When the aqueous Si(OH)3-NHCH3 + HF reaction (Si–N cleavage, SiCN cluster model) (3 further explicit waters, etchant at 1 mol/L, associative path) is calculated with ωB97M-V/SMD//B3LYP-D4 (remark: this method missed its lab check; ωB97M-V's Si-N barriers are far below those from measured etch rates), the Gibbs free energy of activation ΔG‡ at 25 °C for the greatest climb from the reactants or any previously reached minimum is 21.0 kJ/mol and the base-10 logarithm of the per-bond Eyring rate in s⁻¹ at 25 °C and an etchant concentration of 1 mol L⁻¹ is 9.1.
We ran LC-ωPBE-D3(BJ)/SMD//B3LYP-D4 on HF attack on Si(OH)3-CH2CH2SiH3 (a cluster representing SiC or SiCO) in water leading to Si–C cleavage (3 further explicit waters, etchant at 1 mol/L, associative path) (remark: this method missed its lab check) and found that its Gibbs free energy of activation ΔG‡ at 25 °C for the greatest climb from the reactants or any previously reached minimum is 166.9 kJ/mol and its base-10 logarithm of the per-bond Eyring rate in s⁻¹ at 25 °C and an etchant concentration of 1 mol L⁻¹ is -16.4.
We ran LC-ωPBE-D3(BJ)/SMD//B3LYP-D4 on aluminum–oxygen bond rupture by H2O2 in water, with the oxygen–oxygen bond preserved, for the Al(OH)2(H2O)–OSi(OH)3 cluster representing aluminum silicate (3 further explicit waters, etchant at 1 mol/L, an alternative to the lowest path found, a path on which the metal first binds the new group) (remark: this method missed its lab check; the metal has fewer neighbors than in many solids, so may react far more easily than its film; the metal may hold too few waters; ωB97M-V's barriers on metals are below measured ones; forms with a further bridge, which can be much lower, were left out) and found that its Gibbs free energy of activation ΔG‡ at 25 °C for the greatest climb from the reactants or any previously reached minimum is 59.3 kJ/mol.
When H2SO4-assisted hydrolysis of the Si–N bond in the silicon nitride cluster model Si(NHSiH3)2F-NHSiH3 in aqueous solution (3 further explicit waters, etchant at 1 mol/L, its parts already together, associative path) is calculated with r2SCAN-D4/SMD//B3LYP-D4 (remark: this method missed its lab check; ωB97M-V's Si-N barriers are far below those from measured etch rates), the effective activation Gibbs energy at 25 °C (maximum rise above the lowest preceding minimum, reactants and off-path minima included) is 60.4 kJ/mol and the log₁₀(k_TST/s⁻¹) per bond (25 °C, [preassociated etchant] = 1 M) is 2.2.
When the aqueous cleavage of the Si-Si bond of SiH2(SiH3)-SiH3 (a cluster model of silicon) by water (helped by ethylenediamine) (3 further explicit waters, etchant at 1 mol/L, associative path) is calculated with r2SCAN-D4/SMD//B3LYP-D4 (remark: this method missed its lab check), the Gibbs free energy of activation ΔG‡ at 25 °C for the greatest climb from the reactants or any previously reached minimum is 75.4 kJ/mol and the base-10 logarithm of the per-bond Eyring rate in s⁻¹ at 25 °C and an etchant concentration of 1 mol L⁻¹ is -0.4.
When the aqueous cleavage of the Si-N bond of Si(NH2)3-NH2 (a cluster model of silicon nitride) by acetic acid (3 further explicit waters, etchant at 1 mol/L, an alternative to the lowest path found, associative path) is calculated with ωB97M-V/SMD//B3LYP-D4 (remark: this method missed its lab check; ωB97M-V's Si-N barriers are far below those from measured etch rates), the Gibbs free energy of activation ΔG‡ at 25 °C for the greatest climb from the reactants or any previously reached minimum is 26.0 kJ/mol.
When the aqueous cleavage of the Si-N bond of Si(CH3)(OH)2-NHSiH3 (a cluster model of SiCN) by OH⁻ (3 further explicit waters, etchant at 1 mol/L, an alternative to the lowest path found, associative path) is calculated with PBE0-D3(BJ)/SMD//B3LYP-D4 (remark: this method missed its lab check; ωB97M-V's Si-N barriers are far below those from measured etch rates), the Gibbs free energy of activation ΔG‡ at 25 °C for the greatest climb from the reactants or any previously reached minimum is 68.4 kJ/mol.
We ran DLPNO-CCSD(T)/CBS//B3LYP-D4 plus ωB97M-V/SMD solvation on aqueous Si-Ge scission with F⁻ as the etching species (Si(GeH3)(OH)2-GeH3 cluster for SiGe) (3 further explicit waters, etchant at 1 mol/L, associative path) (remark: this method missed its lab check; ωB97M-V's barriers for Ge and SiGe are far above those from measured etch rates) and found that its Gibbs free energy of activation ΔG‡ at 25 °C for the greatest climb from the reactants or any previously reached minimum is 49.8 kJ/mol and its base-10 logarithm of the per-bond Eyring rate in s⁻¹ at 25 °C and an etchant concentration of 1 mol L⁻¹ is 4.1.
We ran PBE0-D3(BJ)/SMD//B3LYP-D4 on the aqueous cleavage of the Si-O bond of Si(OSi(OH)3)2(OH)-OSi(OH)3 (a cluster model of SiO2) by HF with H3O⁺ (3 further explicit waters, etchant at 1 mol/L, its parts already together, associative path) (remark: this method missed its lab check) and found that its Gibbs free energy of activation ΔG‡ at 25 °C for the greatest climb from the reactants or any previously reached minimum is 66.5 kJ/mol and its log₁₀(k_TST/s⁻¹) per bond (25 °C, [preassociated etchant] = 1 M) is 1.1.
We ran ωB97M-V/SMD//B3LYP-D4 on the aqueous cleavage of the Ti-N bond of Ti(OH)3-NH2 (a cluster model of the oxidised surface of a nitride of Ti) by HO2⁻ (keeping its O-O bond) (3 further explicit waters, etchant at 1 mol/L, a path on which the metal first binds the new group) (remark: this method missed its lab check; the metal has fewer neighbors than in many solids, so may react far more easily than its film; the metal may hold too few waters; ωB97M-V's barriers on metals are below measured ones) and found that its Gibbs free energy of activation ΔG‡ at 25 °C for the greatest climb from the reactants or any previously reached minimum is 44.8 kJ/mol and its base-10 logarithm of the per-bond Eyring rate in s⁻¹ at 25 °C and an etchant concentration of 1 mol L⁻¹ is 4.9.
When the aqueous cleavage of the Ge-Si bond of GeH(SiH3)(OH)-SiH3 (a cluster model of SiGe) by F⁻ (3 further explicit waters, etchant at 1 mol/L, direct path with no adduct) is calculated with ωB97M-V/SMD//B3LYP-D4 (remark: this method missed its lab check; ωB97M-V's barriers for Ge and SiGe are far above those from measured etch rates), the Gibbs free energy of activation ΔG‡ at 25 °C for the greatest climb from the reactants or any previously reached minimum is 136.8 kJ/mol, the base-10 logarithm of the per-bond Eyring rate in s⁻¹ at 25 °C and an etchant concentration of 1 mol L⁻¹ is -11.2 and the decimal logarithm of the second-order Eyring rate coefficient per bond in dm³ mol⁻¹ s⁻¹ at 25 °C and infinite dilution is -11.2.
We ran ωB97M-V/SMD//B3LYP-D4 on hydrolytic cleavage of the germanium–silicon bond of the SiGe model compound GeH(SiH3)F-SiH3 by H2O in an aqueous medium (3 further explicit waters, in pure water, associative path) (remark: this method missed its lab check; ωB97M-V's barriers for Ge and SiGe are far above those from measured etch rates) and found that its Gibbs free energy of activation ΔG‡ at 25 °C for the greatest climb from the reactants or any previously reached minimum is 163.7 kJ/mol and its log10 of the pseudo-first-order Eyring rate constant per bond in s⁻¹ at 25 °C in pure water is -15.9.
When the aqueous cleavage of the Si-O bond of SiF3-OSiF3 (a cluster model of SiO2) by HF2⁻ (3 further explicit waters, etchant at 1 mol/L, associative path) is calculated with LC-ωPBE-D3(BJ)/SMD//B3LYP-D4 (remark: this method missed its lab check; rough, as its top isn't a saddle; a lower path may exist), the Gibbs free energy of activation ΔG‡ at 25 °C for the greatest climb from the reactants or any previously reached minimum is 60.7 kJ/mol and the base-10 logarithm of the per-bond Eyring rate in s⁻¹ at 25 °C and an etchant concentration of 1 mol L⁻¹ is 2.2.
When Ge–Si bond cleavage in Ge(GeH3)(SiH3)(OH)-SiH3 (a cluster model of SiGe) by OH⁻ in aqueous solution (3 further explicit waters, etchant at 1 mol/L, associative path) is calculated with ωB97M-V/C-PCM//B3LYP-D4 (remark: this method missed its lab check; ωB97M-V's barriers for Ge and SiGe are far above those from measured etch rates), the Gibbs free energy of activation ΔG‡ at 25 °C for the greatest climb from the reactants or any previously reached minimum is 86.1 kJ/mol and the base-10 logarithm of the per-bond Eyring rate in s⁻¹ at 25 °C and an etchant concentration of 1 mol L⁻¹ is -2.3.
When aqueous germanium–germanium bond oxidation in the GeH2(GeH3)–GeH3 cluster model of Ge with peracetic acid as the oxidant (3 further explicit waters, etchant at 1 mol/L, one-step oxidation) is calculated with PBE0-D3(BJ)/SMD//B3LYP-D4 (remark: this method missed its lab check; B3LYP-D4 and ωB97M-V disagree, so the saddle may be misplaced; ωB97M-V's barriers for Ge and SiGe are far above those from measured etch rates), the Gibbs free energy of activation ΔG‡ at 25 °C for the greatest climb from the reactants or any previously reached minimum is 134.3 kJ/mol and the base-10 logarithm of the per-bond Eyring rate in s⁻¹ at 25 °C and an etchant concentration of 1 mol L⁻¹ is -10.7.
When the aqueous cleavage of the Si-N bond of Si(OH)3-NH2 (a cluster model of silicon nitride) by acetic acid (3 further explicit waters, etchant at 1 mol/L, associative path) is calculated with ωB97M-V/SMD//B3LYP-D4 (remark: this method missed its lab check; ωB97M-V's Si-N barriers are far below those from measured etch rates), the Gibbs free energy of activation ΔG‡ at 25 °C for the greatest climb from the reactants or any previously reached minimum is 25.0 kJ/mol and the base-10 logarithm of the per-bond Eyring rate in s⁻¹ at 25 °C and an etchant concentration of 1 mol L⁻¹ is 8.4.
We ran LC-ωPBE-D3(BJ)/SMD//B3LYP-D4 on the rupture of the Si–O bond of the HSQ model compound SiH(OSiH3)2–OSiH3 by the combined action of HF and H3O⁺ in aqueous media (3 further explicit waters, etchant at 1 mol/L, its parts already together, an alternative to the lowest path found, associative path) (remark: this method missed its lab check) and found that its Gibbs free energy of activation ΔG‡ at 25 °C for the greatest climb from the reactants or any previously reached minimum is 79.1 kJ/mol.
We ran r2SCAN-D4/SMD//B3LYP-D4 on the aqueous cleavage of the B-O bond of B(OH)2-OSi(OH)3 (a cluster model of borosilicate glass) by HF with H3PO4 (3 further explicit waters, etchant at 1 mol/L, its parts already together, associative path) (remark: this method missed its lab check) and found that its Gibbs free energy of activation ΔG‡ at 25 °C for the greatest climb from the reactants or any previously reached minimum is 47.8 kJ/mol and its log₁₀(k_TST/s⁻¹) per bond (25 °C, [preassociated etchant] = 1 M) is 4.4.
When hydrolytic cleavage of the aluminum–oxygen bond of the Al2O3 model compound Al(OH)2(H2O)-OAl(OH)2(H2O) by H2O in an aqueous medium (3 further explicit waters, in pure water, hydrolysis) is calculated with ωB97M-V/SMD//B3LYP-D4 (remark: this method missed its lab check; the metal has fewer neighbors than in many solids, so may react far more easily than its film; the metal may hold too few waters; ωB97M-V's barriers on metals are below measured ones; forms with a further bridge, which can be much lower, were left out), the Gibbs free energy of activation ΔG‡ at 25 °C for the greatest climb from the reactants or any previously reached minimum is 36.7 kJ/mol and the log10 of the pseudo-first-order Eyring rate constant per bond in s⁻¹ at 25 °C in pure water is 6.4.
We ran ωB97M-V/SMD//B3LYP-D4 on the aqueous cleavage of the Ge-H bond of Ge(GeH3)2(OH)-H (a cluster model of germanium) by OH⁻ (3 further explicit waters, etchant at 1 mol/L, an alternative to the lowest path found, associative path) (remark: this method missed its lab check; ωB97M-V's barriers for Ge and SiGe are far above those from measured etch rates) and found that its Gibbs free energy of activation ΔG‡ at 25 °C for the greatest climb from the reactants or any previously reached minimum is 106.7 kJ/mol.
When the aqueous cleavage of the Si-O bond of Si(OSiH3)2(CH3)-OSiH3 (a cluster model of a low-k organosilicate) by acetic acid (3 further explicit waters, etchant at 1 mol/L, an alternative to the lowest path found, associative path) is calculated with r2SCAN-D4/SMD//B3LYP-D4 (remark: this method missed its lab check), the Gibbs free energy of activation ΔG‡ at 25 °C for the greatest climb from the reactants or any previously reached minimum is 95.6 kJ/mol.
We ran PBE0-D3(BJ)/SMD//B3LYP-D4 on the aqueous cleavage of the B-N bond of B(OH)2-NHB(NH2)2 (a cluster model of boron nitride) by H3PO4 (3 further explicit waters, etchant at 1 mol/L, associative path) (remark: this method missed its lab check) and found that its Gibbs free energy of activation ΔG‡ at 25 °C for the greatest climb from the reactants or any previously reached minimum is 39.9 kJ/mol and its base-10 logarithm of the per-bond Eyring rate in s⁻¹ at 25 °C and an etchant concentration of 1 mol L⁻¹ is 5.8.
We ran r2SCAN-D4/SMD//B3LYP-D4 on aqueous Si-O scission with F⁻ as the etching species (Si(OH)3-OSiH3 cluster for SiO2) (3 further explicit waters, etchant at 1 mol/L, associative path) (remark: this method missed its lab check) and found that its Gibbs free energy of activation ΔG‡ at 25 °C for the greatest climb from the reactants or any previously reached minimum is 48.9 kJ/mol and its base-10 logarithm of the per-bond Eyring rate in s⁻¹ at 25 °C and an etchant concentration of 1 mol L⁻¹ is 4.2.
We ran ωB97M-V/C-PCM//B3LYP-D4 on the aqueous cleavage of the Si-N bond of SiF3-N(SiH3)2 (a cluster model of silicon nitride) by water (helped by NH4⁺) (3 further explicit waters, etchant at 1 mol/L, associative path) (remark: this method missed its lab check; ωB97M-V's Si-N barriers are far below those from measured etch rates) and found that its Gibbs free energy of activation ΔG‡ at 25 °C for the greatest climb from the reactants or any previously reached minimum is 54.2 kJ/mol and its base-10 logarithm of the per-bond Eyring rate in s⁻¹ at 25 °C and an etchant concentration of 1 mol L⁻¹ is 3.3.